DFT results

1. HfRh2 in #62: DFT (r2SCAN) Re εr at 633 nm wavelength 2.6, imaginary relative permittivity (2nk) at 633 nm 23
2. HfTiCu2Si4 in #99: DFT (r2SCAN) Re εr at 633 nm wavelength 0.30, imaginary relative permittivity (2nk) at 633 nm 24
3. Ba2AuIn in #11: DFT (r2SCAN) Re εr at 633 nm wavelength -2.8, imaginary relative permittivity (2nk) at 633 nm 11
4. CaPt6Ga4 in P-6m2: DFT (r2SCAN) Re εr at 633 nm wavelength -1.9, imaginary relative permittivity (2nk) at 633 nm 20
5. CaNi4Ga8 in #139: DFT (r2SCAN) Re εr at 633 nm wavelength -1.3, imaginary relative permittivity (2nk) at 633 nm 17
6. Sr4Pd3P in #25: DFT (r2SCAN) Re εr at 633 nm wavelength 1.7, imaginary relative permittivity (2nk) at 633 nm 9.8
7. Ti3ZnC in #12: DFT (r2SCAN) Re εr at 633 nm wavelength 2.3, imaginary relative permittivity (2nk) at 633 nm 19
8. K6InO4 in #186: DFT (r2SCAN) Re εr at 633 nm wavelength 1.5, imaginary relative permittivity (2nk) at 633 nm 0.29
9. Ir2MoGa in #123: DFT (r2SCAN) Re εr at 633 nm wavelength 6.5, imaginary relative permittivity (2nk) at 633 nm 42
10. CaIrSi3 in #107: DFT (r2SCAN) Re εr at 633 nm wavelength -8.9, imaginary relative permittivity (2nk) at 633 nm 19
11. ScMg2Au2 in #59: DFT (r2SCAN) Re εr at 633 nm wavelength -6.9, imaginary relative permittivity (2nk) at 633 nm 14
12. TaNbC in #12: DFT (r2SCAN) Re εr at 633 nm wavelength 5.7, imaginary relative permittivity (2nk) at 633 nm 22
13. Pd5GaSb in P4/mmm: DFT (r2SCAN) Re εr at 633 nm wavelength -16, imaginary relative permittivity (2nk) at 633 nm 28
14. Mg2Ni3In2 in #166: DFT (r2SCAN) Re εr at 633 nm wavelength -7.1, imaginary relative permittivity (2nk) at 633 nm 12
15. BaPtAs2 in #10: r2SCAN+rVV10 Re εr at 633 nm wavelength 3.5, imaginary relative permittivity (2nk) at 633 nm 18
16. PtZnGa in P42/mmc: DFT (r2SCAN) Re εr at 633 nm wavelength -18, imaginary relative permittivity (2nk) at 633 nm 12
17. Hf3Co2Zn3 in #189: DFT (r2SCAN) Re εr at 633 nm wavelength 0.25, imaginary relative permittivity (2nk) at 633 nm 21
18. VRh6Ir2 in #12: DFT (r2SCAN) Re εr at 633 nm wavelength -24, imaginary relative permittivity (2nk) at 633 nm 42
19. YFe6Sn6 in #191: DFT (r2SCAN) Re εr at 633 nm wavelength 5.7, imaginary relative permittivity (2nk) at 633 nm 23
20. Sr2Cu3ZnSb4 in #115: DFT (r2SCAN) Re εr at 633 nm wavelength 12, imaginary relative permittivity (2nk) at 633 nm 9.9
21. MgZr2N3 in #62: DFT (r2SCAN) Re εr at 633 nm wavelength -0.74, imaginary relative permittivity (2nk) at 633 nm 2.1
22. SrPd2ZnGa in #119: DFT (r2SCAN) Re εr at 633 nm wavelength -13, imaginary relative permittivity (2nk) at 633 nm 11
23. ScMnRu2 in #123: DFT (r2SCAN) Re εr at 633 nm wavelength -1.7, imaginary relative permittivity (2nk) at 633 nm 19
24. HfTiAsP in P-3m1: DFT (r2SCAN) Re εr at 633 nm wavelength 2.2, imaginary relative permittivity (2nk) at 633 nm 20
25. Pd8Ge2Sb in #12: DFT (r2SCAN) Re εr at 633 nm wavelength -4.0, imaginary relative permittivity (2nk) at 633 nm 17
26. CaAl in #63: DFT (r2SCAN) Re εr at 633 nm wavelength -7.9, imaginary relative permittivity (2nk) at 633 nm 14
27. ScMgPdAu in #216: DFT (r2SCAN) Re εr at 633 nm wavelength -6.5, imaginary relative permittivity (2nk) at 633 nm 5.2
28. CaGa4 in #139: DFT (r2SCAN) Re εr at 633 nm wavelength 5.4, imaginary relative permittivity (2nk) at 633 nm 31
29. SnSe in #42: r2SCAN+rVV10 Re εr at 633 nm wavelength 20, imaginary relative permittivity (2nk) at 633 nm 26
30. BaPtAuSb2 in #11: r2SCAN+rVV10 Re εr at 633 nm wavelength 1.4, imaginary relative permittivity (2nk) at 633 nm 11
31. BaNiCuZn in #160: DFT (r2SCAN) Re εr at 633 nm wavelength -6.2, imaginary relative permittivity (2nk) at 633 nm 13
32. Sc6Ru5Sb in Immm: DFT (r2SCAN) Re εr at 633 nm wavelength 1.3, imaginary relative permittivity (2nk) at 633 nm 15